DFT results

formula	space group	case	functional	result
MoO3	Pna21	+2.25% shear strain between [001] and [010]	DFT-LDA	energy difference ΔE with respect to the unstrained lattice 1.269 meV/atom; τ_shear 1.346 GPa
NiCuF4	Cmmm	[100] axis strained uniaxially by +3%	PET-OMat-S (machine-learned potential)	energy difference ΔE with respect to the unstrained lattice 4.845 meV/atom; tension-positive uniaxial stress 4.416 GPa